Simulation summary

Q: What does DFT-r2SCAN give for K2 O7 Rb2 V2 (C2/m, monoclinic)?
A: The m*_DOS (electrons) is 4.4 mₑ, the conduction-band effective DOS at 300 K is 2.3e+20 cm^-3, the energy of the next conduction band above the lowest one is 0.03 eV, the hole mass is 7.8 mₑ, the hole DOS mass m_dh is 7.4 mₑ and the effective DOS N_v (T = 300 K) is 5.1e+20 cm^-3.

Q: What does DFT-r2SCAN give for Ba3Mg7Pt4 (C2/m)?
A: The atomic volume is 24.4 Å³ per atom.

Q: What does DFT-r2SCAN give for Sc4Ir2Pd (R-3m)?
A: The Sc 3d PDOS at E_F (states/eV/Sc atom) is 0.51, the Ir 5d PDOS at E_F (states/eV/Ir atom) is 0.12 and the Pd 4d PDOS at E_F (states/eV/Pd atom) is 0.058.

Q: What does DFT-r2SCAN give for Al4 Fe8 U1 (I4/mmm, tetragonal)?
A: The bulk modulus is 124 GPa.

Q: What does DFT-r2SCAN give for NbPd12Cu3 (P4/mmm)?
A: The ε″ (interband, 3 eV) is 16 and the ε″ (interband, 5 eV) is 6.0.

Task: estimate the DFT-r2SCAN result for Al1 Hf1 Sc1 (I4mm, tetragonal).
Answer: unscreened Drude plasma energy 3.88 eV, lowest bare plasma energy over all polarisations 2.82 eV, energy of the lowest plasmon mode 15.50 eV, plasmonic figure of merit −ε′/ε″ at 633 nm 0.17, total solar absorptance of an opaque surface 42 % and fraction of daylight transmitted by a 10-nm-thick film 24 %

Task: estimate the DFT-HSE06 result for WMoTe4 (P-6m2).
Answer: theoretical E_g 1.20 eV

Task: estimate the r²SCAN+U+rVV10 result for Cl8 Fr3 Mn2 (C2/m, monoclinic).
Answer: average Bader charge of Fr 0.89 e, average Bader charge of Mn 1.47 e and average Bader charge of Cl -0.70 e

Task: estimate the DFT-r2SCAN result for B2 C1 S1 (I4̄2d, tetragonal).
Answer: bulk modulus 220 GPa

Task: estimate the r²SCAN+rVV10 result for Br3 Cd2 Cl4 Rb3 (Immm, orthorhombic).
Answer: m*_DOS (electrons) 0.54 mₑ, conduction-band effective DOS at 300 K 1e+19 cm^-3, energy of the next conduction band above the lowest one 1.33 eV, hole mass 2.0 mₑ, hole DOS mass m_dh 7.3 mₑ and effective DOS N_v (T = 300 K) 4.9e+20 cm^-3

Q: What does DFT-r2SCAN give for Ca4 S5 Sr1 (C2/m, monoclinic)?
A: The C46 is -7.9 GPa.

Task: estimate the DFT-r2SCAN result for Sc3SbN2 (P63/mmc).
Answer: width of the hyperbolic region 0.00 eV and mean ε2 over 800–2500 nm (interband only, no Drude term) 30

Task: estimate the DFT-r2SCAN result for Al7 Cu5 Sr1 (Imm2, orthorhombic).
Answer: unscreened Drude plasma energy 5.13 eV, lowest bare plasma energy over all polarisations 4.76 eV, energy of the lowest plasmon mode 14.99 eV, plasmonic figure of merit −ε′/ε″ at 633 nm 0.13, total solar absorptance of an opaque surface 34 % and fraction of daylight transmitted by a 10-nm-thick film 14 %

Q: What does DFT-r2SCAN give for K1 Pb2 Pt2 (C2/m, monoclinic)?
A: The ħω_p is 3.75 eV, the rms band velocity at the Fermi level is 5.20 ×10⁵ m/s, the product of resistivity and mean free path is 20.5 ×10⁻¹⁶ Ω m², the smallest principal plasma frequency is 2.99 eV, the maximum plasma frequency is 4.68 eV and the best-axis ρλ is 13.7 ×10⁻¹⁶ Ω m².

Task: estimate the DFT-r2SCAN result for Au1 Cu1 Ga1 (P4₂/mmc, tetragonal).
Answer: Ga 4p orbital occupancy per atom 2.3 and band center ε_4p − E_F of occupied Ga states -3.67 eV

Q: What does DFT-r2SCAN give for Mn3 N1 (P6₃22, hexagonal)?
A: The bulk modulus is 92 GPa.